First-principles data

zinc-blende HgSe (F-43m, #216), (110) facet, 11.1 Å thick layer; MACE-MPA-0 (machine-learned potential); surface energy per unit area 0.13 J/m²
ordered Ga0.8Al0.2P, (100)-oriented film, thickness ≈ 9 Å, indexed as {310} in the underlying cubic cell, B substituted for the outermost Ga; DFT-PBE; mean NN distance 2.189 angstrom; thickness d from the bottommost to the topmost atom 8.320 angstrom; first-neighbor distance from a substitutional site to the film's host atoms 1.785 angstrom